r2SCAN gives N-site P (site 2 of 2) in Ti3Hf2N4 (P-3m1, no. 164) (1 in 16) a lattice constant a of 3.130 Å, a lattice constant c of 12.54 Å, a mean distance from the doped site to its 6 nearest neighbours of 2.386 Å and a change in volume per atom of 3.171 %.
r2SCAN predicts that the CoRh8(110) surface (I4/mmm, no. 139) (11.3 Å film) (remark: not the ground state) has a work function of 4.9 eV.
HSE06 gives the (100) surface of CaScPt2Al (I-4m2) (12.5 Å film) a computed band gap of 0.0 eV.
MS-PBEl predicts that B-site Pt in hexagonal Mg3BN3 (1 in 6) (remark: doubtful: it includes the strain energy of another functional's geometry) has a substitution energy of 4.6 eV.
MACE-MPA-0 (machine-learned potential) predicts that MnY6As2 (P-62m, no. 189) has a formation energy of -0.6 eV/atom.
r2SCAN predicts that the (101) surface of YNi2Cu4 (I4/mmm) (11.3 Å film) has a mean distance to the nearest neighbour of 2.424 Å, a distance between the film's outermost nuclei of 9.866 Å and a shortest distance between two atoms of 2.339 Å.
optB88-vdW predicts that AuPdZr2 (P4/mmm, no. 123) has a density of states within about 0.4 eV of the Fermi level of 0.998 states/eV per atom.
PBEsol predicts that the SnCdK2S4(100) surface (I-4, no. 82) (10.9 Å film) has a surface energy of 0.3 J/m2.
r2SCAN predicts that the CoAuNa2O4(010) surface (Amm2, no. 38) (7.2 Å film) (remark: not the ground state) has an ionization energy of 4.3 eV.
PBEsol predicts that the W3VTa2(110) surface (P4/mmm, no. 123) (8.9 Å film) has a density of states within about 0.2 eV of the Fermi level of 0.898 states/eV per atom.
BLYP predicts that Nb-site Bi in Nb2C (P-3m1, no. 164) (1 in 18) has a density of states within about 0.4 eV of the Fermi level of 0.457 states/eV per atom.
rev-vdW-DF2 gives a neutral W vacancy (next to 3 S and 3 Se) in W2SSeTe2 (P3m1) (24-atom cell, from the pure elements) a formation energy of 4.7 eV.
PET-OMat-S (machine-learned potential) predicts that In4MnMgSe3S5 (Cm, no. 8) has a bulk modulus of 57 GPa.
r2SCAN+rVV10 gives the (11-20) surface of RbK3Na2As2 (P3m1) (5.3 Å film) a surface energy of 0.3 J/m2.
sX-LDA gives a (110) film of AuBa2Sb (about 12 Å thick (on the ordered crystal's own axes)) a computed smallest direct gap of 0.744 eV.
r2SCAN predicts that the Au12Ge(001) surface (Im-3, no. 204) (11.5 Å film) has a work function of 5.0 eV.
HSE06 gives Co6NiAgCu4 (Cm) a net magnetic moment of 1.1 μB/atom.
HSE06 gives neutral Ca on the Mg site in MgCa5 (P-62m, no. 189) (36-atom cell, Ca-rich) (remark: doubtful: it includes the strain energy of another functional's geometry) a formation energy of 0.3 eV.
PBEsol gives RhIrBaB2 (I-4m2, no. 119) a density of states within about 0.2 eV of the Fermi level of 0.247 states/eV per atom, a shear modulus (Hill average) of 60.99 GPa, a Young's modulus (Hill average) of 152.9 GPa, an elastic constant C11 of 265.4 GPa, an elastic constant C12 of 101.8 GPa and an elastic constant C13 of 37.62 GPa.
PBEsol gives the Cu3Sr(11-20) surface (P63/mmc, no. 194) (10.4 Å film) (remark: doubtful) a density of states within about 0.2 eV of the Fermi level of 0.538 states/eV per atom.
SG4 gives a neutral Sc vacancy defect (14-fold site) in Ag2RuSc3 (P4/mmm, no. 123) (24-atom cell, from the pure elements) (remark: doubtful: it includes the strain energy of another functional's geometry) a formation energy of 2.1 eV.
r2SCAN predicts that Zr6TiVN2 (Cm) has a density of 6.223 g/cm³, a mean distance to the nearest neighbour of 2.147 Å, a lattice constant a of 7.318 Å, a lattice constant b of 9.958 Å, a lattice constant c of 6.033 Å and a β of the conventional cell of 125.1 °.
r2SCAN gives a neutral Co vacancy defect (next to 8 Co and 4 Zn) in ZnCo3 (P4/mmm, no. 123) (32-atom cell) a density of states within about 0.4 eV of the Fermi level of 0.608 states/eV per atom, a spin polarisation near the Fermi level of -55.29 %, a net spin moment of the cell of 40.07 μB and a largest spin moment on one atom of 1.959 μB.
MACE-MPA-0 (machine-learned potential) predicts that Ni2RuW (I4/mmm, no. 139) has a formation energy of 0.0 eV/atom.